clean AlN(101̄0) surface, As atom (bonded to 3 H, and to Al of the surface) of intact adsorbed AsH3, coverage 1.08 per nm²
functional: r2SCAN ΔSCF on r2SCAN+rVV10 geometries
remark: not checked against measurements; at best metastable, as a reacted form is lower
As 3d5/2 chemical shift referenced to the arsenic atom bonded to 3 H in the free AsH₃ molecule: -0.46 eV
initial-state component of the As 3d5/2 binding energy shift with respect to As coordinated by 3 H atoms in gaseous AsH₃: 1.41 eV
electronic relaxation part of the arsenic 3d5/2 XPS shift, referenced to As attached to 3 H in AsH₃ vapour: -1.87 eV